1. hexagonal Al3 C4 Ta2 in P6$_3$/mmc, under 10 GPa pressure: DFT-r2SCAN change in volume -3.979 %
2. PtReSe4 in P3m1, at 1.5 GPa: rev-vdW-DF2 change in volume -3.364 %
3. trigonal ordered Ge$_{1.5}$Si$_{0.5}$C in P3m1, under 1 GPa pressure: r²SCAN+rVV10 change in volume -1.458 %
4. trigonal Al2 C1 Ge1 Mg1 in P3m1, under 4.5 GPa pressure: DFT-r2SCAN change in volume -4.507 %
5. tetragonal Ge2 Mg1 O4 Sn1 in I4mm, under 1 GPa pressure: rev-vdW-DF2 change in volume -1.964 %
6. trigonal ordered CdS$_{0.75}$Se$_{0.25}$ in P3m1, under 8 GPa pressure: DFT-PBE change in volume -11.30 %
7. tetragonal Al2 O6 Pb1 Zr1 in I$\bar{4}$2m, under 15 GPa pressure: DFT-r2SCAN change in volume -6.207 %
8. rhombohedral Co1 Ni2 O6 W1 in R3, under 8 GPa pressure: DFT-PBE change in volume -4.474 %
9. tetragonal Ba2 Nb1 O6 Ti1 in P4/mmm, under 2.5 GPa pressure: DFT-PBEsol change in volume -1.329 %
10. MgZnO2 in P3m1, at 3 GPa: DFT-PBEsol change in volume -2.142 %
11. rhombohedral C2 Cu1 O6 Sb1 in R$\bar{3}$, under 3 GPa pressure: DFT-PBEsol change in volume -3.107 %
12. Au5HCl4 in I4/mmm, at 3 GPa: r²SCAN+D3(BJ) change in volume -10.66 %
13. tetragonal Ge1 O3 Zr1 in I4/m, under 0.5 GPa pressure: rev-vdW-DF2 change in volume -2.265 %
14. trigonal ordered In$_{0.5}$Ga$_{0.5}$Sb in P3m1, under 0.5 GPa pressure: DFT-PBE change in volume -1.223 %
15. TiCrN2 in R-3m, at 6 GPa: DFT-PBEsol change in volume -1.953 %
16. hexagonal ordered K$_{0.5}$Li$_{0.5}$Te in P6$_3$/mmc, under 0.5 GPa pressure: DFT-PBE change in volume -2.996 %